Computed values

aqueous conversion of [WO2(HPO4)(OH)2(H2O)]²⁻ (distorted octahedral, singlet, ligand bound by 1 phosphoryl O, protonated at phosphoryl O) to [WO3(H2PO4)(OH)]²⁻ (trigonal bipyramidal, singlet, ligand bound by 1 phosphoryl O, protonated at phosphoryl O ×2), balanced by liquid water; ligand, in any protonation state: phosphate / ωB97M-V/SMD//B3LYP-D4 with no outer waters (remark: not checked against measurements) / standard Gibbs energy change at 25 °C -0.8 kJ mol⁻¹
Zr(NMe2)4 adsorbed on bare Ru(0001), coverage 0.99 per nm², intact / r²SCAN+rVV10 / net Bader charge of the adsorbate -0.02 e / change in surface work function due to the adsorbate -1.92 eV
the aqueous cleavage of the Ge-H bond of Ge(OH)3-H by water, 3 further explicit waters, in pure water, an alternative to the lowest path found, direct path with no adduct / ωB97M-V/SMD//B3LYP-D4 (remark: this method missed its lab check; ωB97M-V's barriers for Ge and SiGe are far above those from measured etch rates) / largest free energy barrier at 25 °C measured from the reactants or any preceding minimum 145.7 kJ mol⁻¹
aqueous cleavage of the Ga-O bond of Ga(OH)2(H2O)-OSn(OH)3 (a cluster model of an oxide of In, Ga, Zn or Sn, such as IGZO or ITO) by HF2⁻, 3 extra explicit H2O, [etchant] = 1 M, incoming ligand coordinates to the metal first / ωB97M-V/SMD//B3LYP-D4 (remark: this method missed its lab check; the metal has fewer neighbors than in many solids, so may react far more easily than its film; the metal may hold too few waters; ωB97M-V's barriers on metals are below measured ones; forms with a further bridge, which can be much lower, were left out) / gas-phase electronic energy component of the Gibbs free energy of activation at 25 °C -17.5 kJ mol⁻¹ / implicit-solvent correction to the activation free energy at 25 °C 33.0 kJ mol⁻¹ / zero-point correction to the Gibbs free energy barrier at 25 °C 0.5 kJ mol⁻¹ / thermal enthalpy term ΔH‡_therm of the Gibbs energy of activation at 25 °C -3.6 kJ mol⁻¹ / entropic contribution (−TΔS‡) to the Gibbs free energy of activation at 25 °C 7.0 kJ mol⁻¹
otherwise H-covered Si(001)-2×1, reaction CH3* + H* → CH4(g) (recombinative desorption) at neighbouring atoms of two dimers in one row (Ge-CH3 and Ge-H), 2.36 nm² cell / HSE06-D3(BJ)//r²SCAN+rVV10 with a ωB97M-V cluster correction (remark: r2SCAN+rVV10 missed its lab check on barriers; a state with two lone dangling bonds may have a lower, spin-polarized form) / E_act, measured from the start of the reaction coordinate 2.89 eV
amorphous In-Zn oxide (In:Zn = 1:3), Zn atom (neighbours O at 1.91, 1.92 and 2.00 Å; nearest metal Zn at 3.00 Å; 2.01 Å from the defect) at an O vacancy (charge +1; the missing O was bonded to 1 In and 3 Zn; nearest metals Zn at 1.9 Å, Zn at 2.0 Å, Zn at 2.4 Å, In at 2.6 Å and Zn at 3.1 Å) / r2SCAN (remark: not checked against measurements; a learned potential made the glass; it may ionize in a larger cell; the isotropic part lacks core polarization; this form is never the stable one in HSE06) / ⁶⁷Zn Fermi contact coupling constant 128 MHz / principal value of A(⁶⁷Zn) with the smallest magnitude 121 MHz / ⁶⁷Zn hyperfine coupling Ayy (intermediate-magnitude principal value) 124 MHz / ⁶⁷Zn hyperfine principal value (largest in magnitude) 141 MHz
ligand-exchange equilibrium [Hf(OH)2(H2O)6]²⁺ + H4SiO4 ⇌ [Hf(H3SiO4)(OH)(H2O)5]²⁺ + 2 H2O in water, ligand, in any protonation state: silicate / DLPNO-CCSD(T)/CBS//B3LYP-D4 plus ωB97M-V/SMD solvation with no outer waters (remark: not checked against measurements, and ωB97M-V/SMD's mean absolute error on binding constants is 8.1 log units) / log Keq at 25 °C 5.6
gaseous YH2, name: yttrium dihydride / binary-encounter-Bethe (BEB) theory on Hartree-Fock orbitals with an ωB97M-V threshold (remark: not checked against measurements; Hartree-Fock's electronic state may differ from DFT's) / σ_ion (total, electron impact, 8 eV) 0.670 Å² / σ_ion (total, electron impact, 10 eV) 1.30 Å² / σ_ion (total, electron impact, 12 eV) 2.31 Å² / σ_ion (total, electron impact, 15 eV) 3.76 Å² / σ_ion (total, electron impact, 20 eV) 5.33 Å² / σ_ion (total, electron impact, 30 eV) 6.61 Å²
Al/Rh-terminated RhAl(110) with one Rh atom 4.3 Å below the surface replaced by Br / RPBE on rescaled rev-vdW-DF2 geometries (remark: the same calculation in rev-vdW-DF2 missed its lab check on pure metals) / ΔE for host + HBr(g) → host with Br replacing one Rh + ½ H2(g) + Rh(s) 6.40 eV
Si2Cl6 adsorbed on Si-terminated NbSi2(10-12) / rev-vdW-DF2 / ZPE change on adsorption 0.02 eV / net Bader charge of the adsorbate -0.08 e / Δφ on adsorption at 1.53 nm² per adsorbate -0.10 eV / highest-frequency harmonic mode of the adsorbate 581 cm-1
amorphous gallium-zinc oxide (1:2 Ga:Zn), Zn atom (bonded to 4 O; 3.67 Å from the defect) at interstitial H (charge -1; as a hydroxyl; nearest metals Zn at 2.3 Å, Zn at 2.4 Å, Ga at 2.6 Å, Ga at 2.6 Å and Ga at 2.9 Å) / r2SCAN (remark: such values missed their lab check; a learned potential made the glass; metals trap two of the electrons, and in HSE06 such forms are almost never as stable as charge +1; the sign means little, as η is near 1) / ⁶⁷Zn quadrupolar coupling constant C_Q 8.3 MHz / asymmetry ηQ of the quadrupole coupling tensor 0.96
S-decorated Σ9 (221)[1-10] symmetric tilt grain boundary in fcc Cu, substitutional at Cu site, 1.3 solute atoms/nm² / PBEsol + Landauer transport (remark: the same calculation in r2SCAN missed its lab check on pure metals' clean boundaries) / increase in resistance-area product over the clean boundary 0.135 fΩ m² / RA 0.381 fΩ m² / average reflection probability R 30.3 % / ballistic Landauer conductance per unit area 0.7951 ×10¹⁵ S/m²
thermal ALD of Al3Sc on Al/Sc-terminated Al3Sc(111) from Sc(N(CH3)2)3, then Al(CH3)3, then H2, doses: 10 Pa for 2 s then 100 Pa for 10 s then 100 Pa for 10 s, with 5 s purges / a mean-field microkinetic model on optB88-vdW//rev-vdW-DF2 (worse than guessing on published processes) (remark: this model missed its lab check; growth from the precursor alone may be false; the model has no sink for the precursor's carbon, so any that stays limits growth; saturation is unsure, as dense layers rebuild the surface; no growth of Al3Sc, with solid C favoured; that may be false, as this functional puts deposition too far uphill) / net GPC (Al, 300 °C) 0.00 atoms/nm² / net GPC (Sc, 300 °C) 0.00 atoms/nm²
[Ni(H3SiO4)(H2O)5]⁺(aq), octahedral, triplet, ligand bound by 1 O, protonated at O ×3; ligand, in any protonation state: silicate / ωB97M-V/SMD//B3LYP-D4 with no outer waters / intrinsic atomic orbital partial charge on nickel 1.40 e / q_IAO(H3SiO4 ligand) -0.74 e / average H2O ligand charge (IAO) 0.07 e / intrinsic atomic orbital (IAO) charge of the most positive hydrogen 0.433 e / Ni spin population 1.78
gas-phase reaction Nb(NEtMe)5 + H2O → Nb(NEtMe)4(OH) + HNEtMe / transition-state theory on r²SCAN-D4//PBE0-D3(BJ) (remark: not checked against measurements; the reactants first form a complex; the barrier from the reactants' complex may be much higher) / log10 of the pseudo-first-order rate constant in s⁻¹ at 100 Pa of co-reactant and 200 °C 2.7 / log10 of the pseudo-first-order rate constant in s⁻¹ at 100 Pa of co-reactant and 300 °C 2.6 / log10 of the pseudo-first-order rate constant in s⁻¹ at 100 Pa of co-reactant and 400 °C 2.5
clean α-Al2O3(0001) slab, O atom (bonded to C, and to Al of the surface) of intact adsorbed acetone, coverage 0.73 × 10¹⁴ cm⁻² / r²SCAN ΔSCF on r²SCAN+rVV10 geometries (remark: not checked against measurements; less sure, as electrons probably drifted into a level that the hole pulls down) / core-level O 1s binding-energy shift (relative to O bonded to C in gaseous acetone) 1.19 eV / final-state (screening) part of the O 1s shift (relative to O bonded to C in gaseous acetone) -1.28 eV
(101)-oriented SiO2 in the alpha-cristobalite phase with 4.9 surface F atoms per nm², etch step (*O)SiF3 + CF4(g) → *OCF3 + SiF4(g) (CF4 breaking the last Si-O back bond; once the site has reacted with 2 HF), lateral cell size: 1.63 nm² / r²SCAN+rVV10 / slab HOMO energy vs. vacuum before the reaction step -9.17 eV / slab LUMO energy vs. vacuum before the reaction step -2.26 eV / outward dipole moment of the cell at the TS relative to the unreacted surface 0.55 e Å
one vanadium atom on a suspended hexagonal BN single layer containing a double vacancy / rev-vdW-DF2 on r²SCAN+rVV10 geometries (remark: the same calculation in r2SCAN+rVV10 missed its lab check) / adsorption energy at the most stable site, relative to the isolated atom (positive = bound) 8.22 eV / saddle-point energy for passing through, measured from the free-atom limit -7.63 eV / energy of the most strongly bound site measured from the adatom state on the pristine sheet -7.45 eV / transition-state energy for passing through the sheet, relative to an adatom on the pristine sheet -6.86 eV
gas-phase reaction InMe2Et → InMe2 + Et / a collision-limit estimate on CCSD(T)//PBE0-D3(BJ) (remark: not checked against measurements) / log₁₀ of the upper-bound high-pressure-limit rate coefficient in s⁻¹ at 200 °C -8.3 / log₁₀ of the upper-bound high-pressure-limit rate coefficient in s⁻¹ at 300 °C -3.6 / log₁₀ of the upper-bound high-pressure-limit rate coefficient in s⁻¹ at 400 °C -0.3
5-layer stack of WSe2 in AbA CaC AcA BaB AbA stacking, stacking listed bottom to top, anions in uppercase / r²SCAN+rVV10 (remark: not checked against measurements) / CB edge position (0.53 of the way from the zone centre to K) vs. top vacuum level -3.803 eV / wavefunction weight on layer 1 from the bottom at the conduction band edge Ec 4 % / wavefunction weight on layer 2 from the bottom at the conduction band edge Ec 16 % / wavefunction weight on layer 3 from the bottom at the conduction band edge Ec 27 % / wavefunction weight on layer 4 from the bottom at the conduction band edge Ec 35 % / wavefunction weight on layer 5 from the bottom at the conduction band edge Ec 17 %
gaseous ZrHF, name: fluorohydridozirconium / binary-encounter-Bethe (BEB) theory on Hartree-Fock orbitals with an ωB97M-V threshold (remark: not checked against measurements; Hartree-Fock's electronic state may differ from DFT's) / σ_ion (total, electron impact, 50 eV) 6.30 Å² / σ_ion (total, electron impact, 70 eV) 6.48 Å² / σ_ion (total, electron impact, 100 eV) 6.25 Å² / σ_ion (total, electron impact, 200 eV) 5.00 Å² / σ_ion (total, electron impact, 500 eV) 3.00 Å² / σ_ion (total, electron impact, 1000 eV) 1.84 Å²
isolated ZnO(0001) slab of 6 cation planes built from the P6_3mc wurtzite phase, 2×2 supercell, 2 Cl⁻ adsorbed on the positive surface and as many H⁺ on the negative surface per 36 Å² cell / PBEsol on r²SCAN+rVV10 geometries (remark: not checked against measurements) / surface formation energy (mean of both faces, relative to the crystal and free HCl at 0 K) 0.10 J/m2 / relative energy (bulk P63mc wurtzite plus free HCl at 0 K set to zero) 19.8 meV per cation
am-InGaZnO4, In atom (neighbours O at 2.11, 2.16, 2.17, 2.19 and 2.30 Å; nearest metal Zn at 3.09 Å), quenched, defect-free, sample ID 7 / HSE06 ΔSCF on r²SCAN geometries (remark: not checked against measurements; a learned potential made the glass) / XPS chemical shift ΔEb of the In 3d level relative to its mean in the defect-free film 0.61 eV
Ni–W pair (neutral atoms, isolated), lowest state found, impact parameter b = 0, vs. Ecm / scalar-relativistic Hartree-Fock (remark: not checked against measurements; lacks spin-orbit coupling, which matters here) / distance of closest approach r0 at E = 10 eV 1.675 Å / distance of closest approach r0 at E = 30 eV 1.340 Å / distance of closest approach r0 at E = 100 eV 1.069 Å
HBr on the (111) surface of molybdenum / rev-vdW-DF2 (remark: this method missed its lab check) / adsorbate binding energy (negative = attractive) -0.45 eV
gas-phase reaction HfCp2(OtBu)2 → HfCp2(OH)(OtBu) + Me2C=CH2 / transition-state theory on ωB97M(2)//PBE0-D3(BJ) (remark: not checked against measurements) / lg(k∞/s⁻¹) at T = 200 °C -14.6 / lg(k∞/s⁻¹) at T = 300 °C -9.7 / lg(k∞/s⁻¹) at T = 400 °C -6.2
rutile GeO2, vacancy on the oxygen sublattice neighboring a vacancy on the oxygen sublattice, lowest-energy configuration for each charge state / r2SCAN (remark: not checked against measurements) / lowest principal value of the force dipole tensor at defect charge q = 0 (positive when it dilates the crystal) -7.8 eV / intermediate eigenvalue of the elastic dipole tensor in charge state 0 (positive for lattice expansion) 5.1 eV / largest eigenvalue of the defect force-dipole tensor at charge 0 (positive when the defect expands the lattice) 9.3 eV
gas-phase reaction TiH(OEt)3 → Ti(OEt)2 + EtOH / PBE0-D3(BJ) (remark: not checked against measurements) / reaction enthalpy at 298 K 260.9 kJ mol⁻¹ / reaction entropy at 298 K and 1 bar 180 J/(mol K)
rock salt AlN with Gd on 16.7% of the cation sites, stress-free, one quasi-random Al40Gd8N48 cell / HSE06 on r²SCAN+rVV10 geometries (remark: the same calculation in r2SCAN+rVV10 missed its lab check) / energy relative to the wurtzite phase 426.0 meV per formula unit
C54 TiSi2(001) with 15.9 O atoms per nm², deposited at random and annealed, mean of 2 samples, 157 Å² surface cell, with a the shortest axis and c the longest / r²SCAN + Boltzmann transport (remark: this method missed its lab check on pure metals; the bare face reconstructs in this cell) / diffuse scattering fraction 1 - p (0 for specular scattering) 0.709 / surface-scattering contribution to the resistivity–thickness product per surface, thick-film limit, averaged over current directions 11.65 μΩ cm nm / surface-scattering contribution to the resistivity–thickness product per surface, thick-film limit, current along [100] 13.10 μΩ cm nm / surface-scattering contribution to the resistivity–thickness product per surface, thick-film limit, current along [010] 10.19 μΩ cm nm
5-layer stack of WS2 in AbA CaC BcB CbC BaB stacking, stacking listed bottom to top, anions in uppercase / HSE06 on r²SCAN+rVV10 geometries (remark: not checked against measurements) / valence band edge Ev at the zone centre relative to the vacuum above the top surface -5.549 eV / fraction of the VBM probability density in layer 1 from the bottom 12 % / fraction of the VBM probability density in layer 2 from the bottom 36 % / fraction of the VBM probability density in layer 3 from the bottom 32 % / fraction of the VBM probability density in layer 4 from the bottom 16 % / fraction of the VBM probability density in layer 5 from the bottom 4 %
Al3Ti in I4/mmm, substitutional ruthenium on the titanium site, Al3Ti-type structure / PBEsol + defect scattering theory (remark: not checked against measurements) / direction-averaged residual resistivity per atomic percent in the dilute limit 33.2 μΩ cm per at.%